compound	case	method	remark	result
SiOCH, modeled as methylated amorphous SiO₂ with 2.8 Si-CH₃ and 1.4 OH per nm²	reaction Ru(tmm)(CO)3 → Ru(tmm)(CO)2* + CO (Ru(tmm)(CO)3 = tricarbonyl(trimethylenemethane)ruthenium) at a full inhibitor layer of (dimethylamino)dimethyl(3,3,3-trifluoropropyl)silane (bound by SiMe2(C2H4CF3)(NMe2) + H* → SiC5H10F3* + C2H7N; 0.7 per nm²), cell footprint 1.45 nm², gas pressure set to 10 Pa	transition-state theory on ωB97M-V//r2SCAN+rVV10	not checked against measurements; one patch of a glass that a learned potential made; the slab may have a lower form; with estimated vibrations	log10 of the net rate per site in s⁻¹, ignoring competing reactions (150 °C) -13.9; log10 of the net rate per site in s⁻¹, ignoring competing reactions (250 °C) -11.4; log10 of the net rate per site in s⁻¹, ignoring competing reactions (350 °C) -9.6
non-crystalline Al₂O₃ with 7.2 surface OH groups per square nanometer	reaction MoOF4 → MoOF3* + F* at a full inhibitor layer of aniline (bound by aniline + OH* → C6H6N* + H2O; 4.5 per nm²), cell footprint 1.11 nm², gas pressure set to 10 Pa	transition-state theory on optB88-vdW//r2SCAN+rVV10	not checked against measurements; from a constrained structure, not a true saddle; in the adsorbed product the ligand only bridges to the surface; one patch of a glass that a learned potential made; the product can fall back, so it assumes a further step that takes 1 s; the slab has a lower form; the top may be a constrained point on the way into the layer; with estimated vibrations	log10 of the net rate per site in s⁻¹, ignoring competing reactions (250 °C) -13.6; log10 of the net rate per site in s⁻¹, ignoring competing reactions (400 °C) -13.7; log10 of the net rate per site in s⁻¹, ignoring competing reactions (550 °C) -13.8
bare Mo(110)	reaction MoOCl4 → MoOCl3* + Cl* at a full inhibitor layer of butylphosphonic acid (bound by BuPO3H2 → PC4H10O3* + ½ H2; 5.9 per nm²), 1.54 nm² cell, gas at 10 Pa	transition-state theory on rev-vdW-DF2//r2SCAN+rVV10	not checked against measurements; each molecule is taken to wait as the bound ion; from a constrained structure, not a true saddle; the adsorbed precursor is ionized, so this holds only at about one per cell; the final products' energy is unknown; with estimated vibrations	log10 of the net rate per site in s⁻¹, ignoring competing reactions (250 °C) -58.0; log10 of the net rate per site in s⁻¹, ignoring competing reactions (400 °C) -43.7; log10 of the net rate per site in s⁻¹, ignoring competing reactions (550 °C) -35.8
clean (110) facet of W	reaction AlCl3 → AlCl2* + Cl* at a full inhibitor layer of butanethiol (bound by BuSH → C4H9* + S* + ½ H2; 2.7 per nm²), cell footprint 1.48 nm², gas pressure set to 10 Pa	transition-state theory on rev-vdW-DF2//r2SCAN+rVV10	not checked against measurements; an unconfirmed saddle; the inhibitors move aside, over an unknown barrier; the product can fall back, so it assumes a further step that takes 1 s; with estimated vibrations	log10 of the net rate per site in s⁻¹, ignoring competing reactions (150 °C) 0.5; log10 of the net rate per site in s⁻¹, ignoring competing reactions (250 °C) 0.4; log10 of the net rate per site in s⁻¹, ignoring competing reactions (350 °C) 0.2
non-crystalline HfO₂ with 6.7 surface OH groups per square nanometer	reaction [CH3S]* + HfCp(NMe2)3 → NMe2* + [CH3S]Hf(C5H5)(NMe2)2 (HfCp(NMe2)3 = (cyclopentadienyl)tris(dimethylamido)hafnium) at a full inhibitor layer of methanethiol (bound by MeSH + OH* → CH3S* + H2O; 3.3 per nm²), less one molecule per cell,, cell footprint 1.19 nm², gas pressure set to 10 Pa	transition-state theory on ωB97M-V//r2SCAN+rVV10	not checked against measurements; one patch of a glass that a learned potential made; with estimated vibrations	log10 of the net rate per site in s⁻¹, ignoring competing reactions (150 °C) -4.4; log10 of the net rate per site in s⁻¹, ignoring competing reactions (250 °C) -4.1; log10 of the net rate per site in s⁻¹, ignoring competing reactions (350 °C) -4.2
clean (111) facet of Cu	reaction Hf(NMe2)4 → C8H23HfN4* + H* (by C-H scission; Hf(NMe2)4 = tetrakis(dimethylamido)hafnium) at a full inhibitor layer of 1,3-dimethylimidazol-2-ylidene (bound by IMe → C5H7N2* + ½ H2; 3.4 per nm²), cell footprint 1.48 nm², gas pressure set to 10 Pa	transition-state theory on rev-vdW-DF2//r2SCAN+rVV10	not checked against measurements; a product has no bond to the surface, and might desorb; assumes that the H is carried off; its electronic state is in doubt; the inhibitors move aside, over an unknown barrier; with estimated vibrations	log10 of the net rate per site in s⁻¹, ignoring competing reactions (150 °C) -22.7; log10 of the net rate per site in s⁻¹, ignoring competing reactions (250 °C) -19.4; log10 of the net rate per site in s⁻¹, ignoring competing reactions (350 °C) -17.1
amorphous Si₃N₄ with 4.3×10¹⁴ cm⁻² NH₂ and 4.3×10¹⁴ cm⁻² NH	reaction NH2* + PhSH → SPh* + NH3 (PhSH = benzenethiol), cell footprint 1.16 nm², gas pressure set to 10 Pa	transition-state theory on ωB97M-V//r2SCAN+rVV10	r2SCAN+rVV10 missed its lab check on sticking probabilities; a lower path may exist; its edge-sharing tetrahedra may be unusually reactive; one patch of a glass that a learned potential made; the slab has a lower form	log10 of the net rate per site in s⁻¹, ignoring competing reactions (150 °C) -4.7; log10 of the net rate per site in s⁻¹, ignoring competing reactions (250 °C) -4.0; log10 of the net rate per site in s⁻¹, ignoring competing reactions (350 °C) -3.5; log10 of the net rate per site in s⁻¹, ignoring competing reactions (450 °C) -3.2
disordered RuO₂ layer on Ru(0001), with 3.8 OH per nm² (a model of ruthenium's native oxide)	reaction O-H* + WF6 → O-WF5* + HF, cell footprint 1.57 nm², gas pressure set to 10 Pa	transition-state theory on r2SCAN+rVV10	this method missed its lab check on sticking probabilities; a lower path may exist; includes a rearrangement of the surface; one patch of a glass that a learned potential made; other bonds change too; with estimated vibrations	log10 of the net rate per site in s⁻¹, ignoring competing reactions (150 °C) 0.4; log10 of the net rate per site in s⁻¹, ignoring competing reactions (250 °C) 1.3; log10 of the net rate per site in s⁻¹, ignoring competing reactions (350 °C) 1.1; log10 of the net rate per site in s⁻¹, ignoring competing reactions (450 °C) 1.0
clean (0001) facet of Ru	reaction C3H8ClSi* + H2O → SiMe3Cl + OH* at a full inhibitor layer of chlorotrimethylsilane (bound by SiMe3Cl → SiC3H8Cl* + ½ H2; 1.9 per nm²), cell footprint 1.57 nm², gas pressure set to 10 Pa	transition-state theory on r2SCAN+rVV10	this method missed its lab check on layers' densities and losses; a barrierless path may exist; some of the layer's molecules broke further as it was packed; the loss may only thin the layer; the reference surface relaxed to a lower form; the surface rearranged as it relaxed	log10 of the net rate per site in s⁻¹, ignoring competing reactions (150 °C) -9.1; log10 of the net rate per site in s⁻¹, ignoring competing reactions (250 °C) -7.2; log10 of the net rate per site in s⁻¹, ignoring competing reactions (350 °C) -5.9; log10 of the net rate per site in s⁻¹, ignoring competing reactions (450 °C) -4.9
clean (100) surface of TiN	reaction ZnEt2 → C4H9Zn* + H* (by C-H scission, with the H going to the surface's N; ZnEt2 = diethylzinc), cell footprint 1.16 nm², gas pressure set to 10 Pa	transition-state theory on r2SCAN+rVV10	this method missed its lab check on sticking probabilities; the product can fall back, so it assumes a further step that takes 1 s; the product is barely a minimum; with estimated vibrations	log10 of the net rate per site in s⁻¹, ignoring competing reactions (150 °C) -15.8; log10 of the net rate per site in s⁻¹, ignoring competing reactions (250 °C) -14.4; log10 of the net rate per site in s⁻¹, ignoring competing reactions (350 °C) -14.2; log10 of the net rate per site in s⁻¹, ignoring competing reactions (450 °C) -14.0